cubic potassium hexachlorotungstate(IV) (K2WCl6) (space group Fm-3m); DFT-PBEsol; density 3.519 g/cm^3; mean nearest-neighbour (NN) spacing 2.589 Å; unit-cell edge length a 9.641 Å; mean bond length between the W site and its 6 nearest neighbours 2.355 Å [experiment: a = 9.88 Å (K2PtCl6 type)]
B1 lead telluride, uniaxial [001] strain of -1.2%; DFT-PBEsol; density 8.462 g/cm^3; mean nearest-neighbour (NN) spacing 3.176 Å; shortest Pb–neighbor distance in the first coordination shell 3.176 Å; longest Pb–neighbour distance in the first coordination sphere 3.216 Å; mean transverse normal strain 0.039 % [experiment: unstrained PbTe (altaite, Fm-3m): density = 8.15 g/cm³ (natural mineral)]
monoclinic TaNb3As2N2 (space group Cm); DFT-PBEsol; density 9.554 g/cm^3; mean nearest-neighbour (NN) spacing 2.338 Å; unit-cell edge length a 11.75 Å; length of lattice vector b 3.050 Å; lattice constant c 6.427 Å; β (conventional cell) 105.9 degrees
trigonal Hf3MoNb2N6 (space group P-3m1); DFT (r2SCAN); density 11.29 g/cm^3; mean nearest-neighbour (NN) spacing 2.211 Å; unit-cell edge length a 3.159 Å; lattice constant c 15.34 Å; mean bond length between the Mo site and its 6 nearest neighbours 2.238 Å